Simulation summary

According to r2SCAN on HSE06 geometries, Pt on Si's site next to interstitial O in diamond cubic Si (space group Fd-3m) (charge +1, spin 1/2, about Cs symmetry, nucleus: Pt with 4 Si at 2.33 to 2.37 Å, part of the defect and with the most spin) (remark: probably depends on the cell's size) has an integrated spin magnetization in the atom's Voronoi volume of 0.144 electrons.
According to r2SCAN ΔSCF on r2SCAN+rVV10 geometries, an N atom (bonded to 2 C and Hf; one of 2 alike) of intact adsorbed Hf(NMe2)4 on adsorbate-free Ir(111) (coverage 0.98 × 10¹⁴ cm⁻²) (remark: not checked against measurements) has a N 1s CLS (reference: N bonded to 2 C and Hf in gaseous Hf(NMe2)4, adsorbate-free surface WF added) of -0.02 eV, an initial-state term of the nitrogen 1s core-level shift (CLS) after adding the adsorbate-free surface's work function, taking nitrogen bonded to 2 C and Hf in an isolated Hf[N(CH₃)₂]₄ molecule as zero of 1.69 eV and a final-state (screening) part of the N 1s shift (relative to N bonded to 2 C and Hf in gaseous Hf(NMe2)4, after adding the adsorbate-free surface's work function) of -1.71 eV.
According to r2SCAN+rVV10, the reaction [C6H6N]* + Mo(C6H6)2 → [C6H6N]Mo(C6H6)* + C6H6 at a full inhibitor layer of aniline (bound by aniline → C6H6N* + ½ H2; 4.5 per nm²), less one molecule per cell, on bare TiN(100) slab (1.78 nm² surface unit cell) (remark: not checked against measurements; a structure isn't fully relaxed; other bonds change too) has a ΔE, separated reactants → separated products of 1.38 eV.
At the PBEsol on rescaled r2SCAN geometries level, a pair of substitutional ruthenium (replacing aluminum) and interstitial oxygen atoms in Al (space group #225) (supercell, N_sites = 108) (remark: not checked against measurements; takes r2SCAN's k-mesh correction, which is too large for this functional; may not be converged with the k-mesh; only an order of magnitude, with no vibrational entropy) shows a log10 of the equilibrium association constant K = [XY]/([X][Y]) in dilute solution at 100 °C (pair and free-solute concentrations per host atom) of 2.2 and a log10 of the equilibrium association constant K = [XY]/([X][Y]) in dilute solution at 400 °C (pair and free-solute concentrations per host atom) of 1.8.
According to DFT-HSE06, the Ti–vacancy complex (Ti_Hf–V_O) in monoclinic HfO2 (charge -2, spin 1, on the O site with 4 Hf at a mean 2.20 Å, about C1 symmetry, nucleus: Hf with 7 O at 2.08 to 2.27 Å, 3.39 Å from the atom with the most spin) (remark: hardly checked against measurements for such a metal; the isotropic part lacks core polarization) has a Hf-177 isotropic HFCC of 4.86 MHz and a ¹⁷⁷Hf dipolar HFC A_dip (A∥ = A_iso + 2A_dip) of -0.12 MHz.
According to HSE06 on r2SCAN geometries, interstitial Al at the Si core of the basal 90° Shockley partial in SiC (space group P63mc) (4H polytype, Burgers vector 1/3⟨1-100⟩, line along ⟨11-20⟩, glide plane (0001), core structure: glide set, with the double-period reconstruction, one defect per 12.3 Å of line) (remark: the same calculation in r2SCAN missed its lab check in Si) has a binding energy to the dislocation (positive = attractive) for a mid-gap Fermi level, charge state +1 at the core and +3 in the bulk of 1.77 eV, a dislocation binding energy of the defect with charge +3, positive if attractive of 0.98 eV, a dislocation binding energy of the defect with charge +1, positive if attractive of 2.98 eV and a dislocation binding energy of the defect with charge 0, positive if attractive of 3.90 eV.
At the rev-vdW-DF2//r2SCAN+rVV10 level, HfF4 adsorbed on dried amorphous SiO2, with strained, exposed Si and 1.4 free OH per nm² (coverage 0.69 per nm², reacted: split into HfF2 (on O) and 2 × F (on Si), 2 Hf-F bonds opened) (remark: the same calculation in r2SCAN+rVV10 missed its lab check; one small patch, and a learned potential made the glass; the surface is metastable, as it has a lower form; other products may be lower) shows an adsorption energy with surface reaction, referenced to the gas-phase molecule (exothermic negative) of -4.10 eV.
At the RPBE on r2SCAN geometries level, interstitial Co diffusion in CTa (space group #225) (remark: not checked against measurements) shows an activation energy for migration in three dimensions of 2.38 eV and a solution energy at the highest saddle point, relative to bulk Co of 6.95 eV.
According to r2SCAN on r2SCAN+rVV10 geometries, a surface O atom (bonded to 3 Mo, and to Si of the adsorbate; 0.3 Å above the adsorbate-free surface's top heavy atom) beside reacted SiH3(NMe2) (split into C2H8NSi (on Mo and O) and H (on Mo)) on Mo(110) surface with a 1/2 ML (2×1) oxygen overlayer in threefold sites (coverage 0.89 × 10¹⁴ cm⁻²) (remark: other products may be lower) has a Bader atomic charge q(O) in the electronic ground state of -1.44 e and a q_Bader(O) with the core hole (hole charge included) of -0.92 e.
According to DFT-PBEsol, monoclinic P21/c ZrO2 with 6.25% cation-site Gd doping and 1.56% of O sites vacant for charge compensation (fully relaxed, single Zr30Gd2O63 SQS) (remark: not checked against measurements) has a pseudocubic short-axis length of 5.168 Å, an intermediate pseudo-cubic cell parameter of 5.218 Å and a longest pseudocubic lattice constant of 5.327 Å.
At the transition-state theory on rev-vdW-DF2//r2SCAN+rVV10 level, the reaction N-H* + MoOF4 → N-MoOF3* + HF on AlN(0001) with 3/4 ML NH2 and 1/4 ML NH3 on the top-layer Al atoms (1.00 nm² periodic slab, gas held at 10 Pa) (remark: not checked against measurements; other bonds change too; the polar slab has an unscreened field; with estimated vibrations) shows an E_A (Arrhenius) for volatile product desorption at 250 °C of 0.58 eV and a log10 k in s⁻¹ for the product desorption step at 250 °C of 9.7.
At the HSE06 on r2SCAN geometries level, a Zn atom (bonded to 4 O at 1.89 to 2.08 Å) in amorphous In-Ga-Zn oxide (In:Ga:Zn = 3:1:2) (defect-free, quenched sample 1) (remark: such values missed their lab check; a learned potential made the glass) shows a ⁶⁷Zn quadrupole coupling C_Q (eQV_zz/h) of -27.6 MHz.
According to detailed balance with unit sticking on optB88-vdW//rev-vdW-DF2, CH3C(CH2)NH2_ads on rhodium (111) (remark: the same calculation in rev-vdW-DF2 missed its lab check on binding energies) has a log₁₀ of the desorption rate coefficient in s⁻¹ at 200 °C of -0.7, a log₁₀ of the desorption rate coefficient in s⁻¹ at 300 °C of 2.6 and a log₁₀ of the desorption rate coefficient in s⁻¹ at 400 °C of 4.8.
At the PBEsol on HSE06 geometries level, O on the P site in zinc-blende InP (charge 0, spin 1/2, about Td symmetry, nucleus: In with 1 O at 2.31 Å and 3 P at 2.58 to 2.59 Å, 2.31 Å from the atom with the most spin, mean of 4 alike) (remark: the isotropic part lacks core polarization) shows a ¹¹⁵In isotropic hyperfine constant of 684 MHz and a b(¹¹⁵In) (A∥ = a + 2b) of 21.9 MHz.
At the r2SCAN + one-dimensional multiphonon theory with HSE06 coupling level, Co on the Hf site in ordered Hf0.5Zr0.5O2 (space group #7) (total spin moment of 3 μB in the -2 charge state and 2 μB in the -3 charge state) (remark: a real capture probably passes through an excited state; from an extrapolated curve; other routes probably dominate; such values missed their lab check badly, and real capture can be far faster) shows an electron-capture cross section of the -2 charge state at 300 K, direct multiphonon process of 2.1e-22 cm².
At the ωB97M-V/SMD//B3LYP-D4 with no outer waters level, [As(C4H4O6)(OH)] in aqueous solution (trigonal pyramidal, singlet, ligand bound by 1 alcohol O and 1 carboxyl O, protonated at alcohol O and carboxyl O; ligand, in any protonation state: L-tartrate) shows a Wiberg bond order from As to the ligand's alcohol O of 0.76, a WBI of the As–O bond to the ligand's carboxyl group of 0.62 and a Wiberg index for the arsenic–hydroxide bond of 0.89.
According to transition-state theory on r2SCAN+rVV10, the reaction O-[C6H11]* + Hf(NMe2)4 → O-Hf(NMe2)3* + [C6H11]NMe2 (Hf(NMe2)4 = tetrakis(dimethylamido)hafnium) at a full inhibitor layer of 3-hexyne (bound by hexyne + H* → C6H11*; 2.8 per nm²), less one molecule per cell, on Cu2O(100) with a bridging OH density of 5.6 nm⁻², as a model of the native oxide on Cu (1.43 nm² periodic slab, gas held at 10 Pa) (remark: not checked against measurements; an unconfirmed saddle; with estimated vibrations) has a log10 A (s⁻¹), reaction from the adsorbed state, 250 °C of 8.6 and a log10 k_fwd (k_fwd in s⁻¹, adsorbed reactant) at 250 °C of -4.9.
According to ωB97X-D3(BJ), gaseous SiF3(NH2)⁺ (doublet, cation of: aminotrifluorosilane) has a charge on the Si atom from Hirshfeld population analysis (HPA) of 0.79 e, a Hirshfeld partial charge on each fluorine atom of -0.12 e, a net Hirshfeld charge on the amido (NH2) group of 0.56 e, a Hirshfeld atomic spin population of silicon of 0.05, a Hirshfeld spin population on each F atom of 0.01 and a Hirshfeld spin population of the amido group of 0.92.
At the r2SCAN-D4//ωB97X-D3(BJ) level, the gas-phase dissociative ionization e⁻ + nBuOH → nPr⁺ (rearranged) + CH2OH + 2 e⁻ (parent molecule: 1-butanol) shows a thermodynamic threshold energy at 0 K of 10.49 eV.
According to rev-vdW-DF2, the CO adlayer on the Mo/Si-terminated (110) surface of tetragonal MoSi2 (1.25 nm² surface supercell) (remark: a forced packing, past saturation) has a work function Φ at 12.0 nm⁻² of 5.60 eV, a mean Bader partial charge summed over each adsorbate, at 12.0 adsorbates per square nanometer of -0.40 e, a work function Φ at 13.6 nm⁻² of 5.62 eV, a mean Bader partial charge summed over each adsorbate, at 13.6 adsorbates per square nanometer of -0.41 e, a work function Φ at 16.8 nm⁻² of 5.77 eV and a mean Bader partial charge summed over each adsorbate, at 16.8 adsorbates per square nanometer of -0.43 e.
At the LAK + Boltzmann transport with a constant mean free path level, AsHgK (space group #194) (r2SCAN-relaxed structure) (remark: not checked against measurements; without dispersion, so weakly bound layers or chains may lie too far apart; its Fermi surface is small, so slight doping could change this greatly; it has a gap, or nearly one, in some functional, so may be no metal) shows a Δρ_⊥/ρ_0 (orbital, averaged over three axes, Bλ = 100 T·nm) of 8.0 %, a Δρ_⊥/ρ_0 (orbital, averaged over three axes, Bλ = 1000 T·nm) of 320 %, a longitudinal orbital magnetoresistance Δρ/ρ at Bℓ = 100 T nm, averaged over three axes of 1.3 % and a longitudinal orbital magnetoresistance Δρ/ρ at Bℓ = 1000 T nm, averaged over three axes of 8.2 %.
At the DFT-PBEsol level, the Ru vacancy on Si-terminated CsCl-type RuSi(210) (ideal cut, lowest-energy termination) (remark: the same calculation in r2SCAN missed its lab check on pure metals' adatoms; this ideal face wouldn't be stable in equilibrium) shows an E_m (∥ [001]) of 1.16 eV.
At the DFT-HSE06 level, Cl in an interstitial position in cubic AsB (space group #216) (remark: a lower state may be missing; this method missed its lab check) shows a highest stable defect charge state of 1 e and a minimum stable charge state of -1 e.
According to PBEsol on r2SCAN geometries, Hg_Zn at the inversion domain boundary with the IDB* structure on the (10-10) plane in OZn (space group #186) (q = 0) (remark: not checked against measurements) has a segregation energy at the site closest to the fault plane (negative = bound) of -0.085 eV.
At the r2SCAN+rVV10 level, (La, Si)-codoped Hf0.5Zr0.5O2 in the antipolar Pbca structure (12.5% and 6.25% cation substitution, respectively, with compensating vacancies at 3.12% of O sites) (fully relaxed, single Hf13Zr13La4Si2O62 SQS) shows a CN_eff(Si) of 4.4, a mean bond length of silicon atoms of 1.691 Å, a CN_eff(O) of 2.9 and a mean bond length of oxygen atoms of 2.087 Å.
According to rev-vdW-DF2, an ordered monolayer of the thiol C11H24OS (R-SH → RS* + ½ H2, R = 11-hydroxyundecyl) on bare Ru(0001) substrate (5.29 molecules per square nanometre, with 1 in the computational cell) has a number of gauche torsions along the tails, N_g of 0 per cell, an average number of bonds to the surface of 3 per molecule and a mean molecule–substrate sulfur–ruthenium bond distance of 2.34 Å.
According to DFT-r2SCAN, an O atom (bonded to 3 Zn; 3.56 Å from the defect) at interstitial H (charge -1; as H on metal; nearest metals Zn at 1.7 Å, Zn at 1.7 Å, Zn at 2.9 Å, Ga at 3.0 Å and Zn at 3.3 Å) in a-In–Ga–Zn–O with cation ratio In:Ga:Zn = 1:3:6 (remark: not checked against measurements; a learned potential made the glass; usually not the lowest form at this charge; includes a lasting rearrangement of the glass; without the cell's charged background, about 0.2 eV higher per unit of positive charge; with the core hole its sign may differ) has an initial-state O 1s core-level shift (CLS) from the mean O binding energy in the defect-free film of -0.37 eV and an O 1s binding energy shift without final-state effects, relative to the same atom in the absence of the defect of -0.08 eV.
According to DFT-r2SCAN, H in an interstitial position in normal spinel Al2MgO4 has a Q_Bader(H), q = +1 of 0.58 e and a Q_Bader(H), q = -1 of -0.77 e.
At the r2SCAN+rVV10 level, Ga on Zn's site in ZnTe (space group F-43m) (remark: this charge state isn't settled) shows a nearest-neighbour Ga–Te distance, charge state +1 of 2.63 Å, a gallium displacement from the lattice site in the +1 charge state of 0.02 Å, a nearest-neighbour Ga–Te distance, charge state 0 of 2.74 Å and a gallium displacement from the lattice site in the 0 charge state of 0.12 Å.
At the B2GP-PLYP-D3(BJ)//ωB97X-D3(BJ) level, the gas-phase dissociation Si(NH2)(OMe) → Si(OMe) + NH2 (remark: not checked against measurements) shows a dissociation energy at 0 K of 4.39 eV.
At the r2SCAN+rVV10 level, polar orthorhombic (Pca21) ZrO2 with S on 6.25% of the anion sites (relaxed lattice, Zr32O60S4 simulation cell) shows a ⟨ε^S⟩, static relative permittivity of 28.6, a static dielectric constant for E ∥ a (long axis), clamped cell of 23.8, a static dielectric constant along b at fixed strain of 28.1 and a static dielectric constant along the polar c axis at fixed strain of 33.8.
At the ωB97M(2) with measured sublimation enthalpies and rev-vdW-DF2's formation energy of the solid level, the reaction Ni(iPr-dad)2(g) + 25/2 AlH(CH3)2(g) → NiAl(s) + 23/2 AlH2(CH3)(g) + 17/2 CH3CCH(g) + 4 HCN(g) + 12 H2(g) (iPr-dad: 1,4-diisopropyl-1,4-diazabutadiene) (remark: the same calculation in ωB97M-V missed its lab check) shows a ΔH_rxn(298 K) of 28.70 eV.